First-principles data

With HSE06 on r²SCAN geometries, we obtain for a Ga atom (bonded to 4 O at 1.81 to 1.88 Å) (the 2nd highest in coupling of 4 such) in a-InGaZnO₄ at a low density of 5.24 g/cm³ (quenched sample no. 3, free of defects) (remark: such values missed their lab check; a learned potential made the glass) a gallium-71 quadrupolar coupling C_Q of -9.0 MHz.